Computed values

HLE16 predicts that monoclinic N (nitrogen) in C2/m, #12 (at a pressure of 0.5 GPa) has an effective mass of electrons of 2.87 m0. TASK gives triclinic C6H9N5Pd in P-1, #2 (at a pressure of 8 GPa) (remark: doubtful) an effective mass of electrons of 3.76 m0. DFT-LDA predicts that trigonal SrAg2Te2 in P-3m1, #164 has an effective mass of electrons of 0.08 m0. HSE06 hybrid DFT gives tetragonal KNa2VSe4 in I-42m, #121 an effective mass of electrons of 1.08 m0. DFT-LDA predicts that triclinic C18H12P4 in P-1, #2 (at a pressure of 3 GPa) has an effective mass of electrons of 0.46 m0. rVV10 gives monoclinic C10H4N2S2 in P2_1/c, #14 ((010) biaxial strain, ε∥ = +3%, ε⊥ = 0) an effective mass of electrons of 2.66 m0. TPSS gives tetragonal SrLaGaO4 (strontium lanthanum gallate) in I4mm, #107 (fixed SrLaAlO4 cell) an effective mass of electrons of 0.61 m0. PBEsol+D3 gives tetragonal Ga2Al4P3Sb3 in P-4m2, #115 an effective mass of electrons of 0.14 m0. DFT-LDA gives orthorhombic MgGa2SnN4 in Pmm2, #25 an effective mass of electrons of 0.12 m0. rVV10 gives monoclinic C2H6Mg in P2_1/c, #14 an effective mass of electrons of 0.47 m0. mBJ gives Ba2CdSe2F2 in P-4m2 an effective mass of electrons of 0.43 m0. r2SCAN meta-GGA gives tetragonal Sr2Ca2Sb2S in I4/mmm, #139 (+6.75% shear, axes [001] and [110]) an effective mass of electrons of 0.29 m0. DFT-LDA gives Na2LiSbSe4 in I-4 an effective mass of electrons of 0.71 m0. DFT (PBEsol) predicts that tetragonal FeGa3 (iron trigallide) in P4_2/mnm, #136 has an effective mass of electrons of 0.89 m0. HSE06 hybrid DFT predicts that tetragonal Be4ZnTe5 in I-4m2, #119 has an effective mass of electrons of 0.38 m0. r2SCAN+rVV10 predicts that orthorhombic Mo3WTe8 in Imm2, #44 (remark: doubtful) has an effective mass of electrons of 0.50 m0.